DFT results

| compound | space group | case | method | formation energy [eV/atom] | experiment |
|---|---|---|---|---|---|
| Ni2GeSi | Pmc21 | - | MACE-MPA-0 (machine-learned potential) | -0.39 | - |
| Bi$_2$SeTe$_2$ | - | free-standing 2D crystal | MS2 | -0.23 | - |
| Ga$_2$O$_3$ | P$\bar{3}$m1, trigonal | - | PBE | -1.69 | Ga2O3 (C2/m): formation enthalpy -1080 kJ/mol (298 K) |
| Pt$_4$GeSi$_3$ | Pm, monoclinic | - | SevenNet-l3i5 (machine-learned potential) | -0.63 | - |
| MnB4O7 | Pmn21 | - | PBE+U | -2.67 | - |
| ZrHfN$_2$ | P$\bar{3}$m1, trigonal | - | MACE-MPA-0 (machine-learned potential) | -1.45 | - |
| SnHf$_2$Sr$_3$O$_9$ | P$\bar{3}$m1, trigonal | - | MACE-MPA-0 (machine-learned potential) | -3.14 | - |
| CdIn2Se2Te2 | C2 | - | LDA | -0.41 | - |